First-principles data

HgAsP in R3m by r²SCAN => cell volume per atom 26.1 Å3/atom